First-principles data

Calculations on Tl2WO6 [P2/c] with r2SCAN meta-GGA yield an electron Fröhlich coupling constant α of 1.36, an electron Fröhlich polaron binding energy E_pol of 71.8 meV, a large-polaron mass m_pol (electrons) of 0.505 m₀, an ε∞ (polaron model input) of 6.20, a static dielectric constant ε0 in the Fröhlich polaron model of 27.0 and an average LO phonon energy of 52 meV.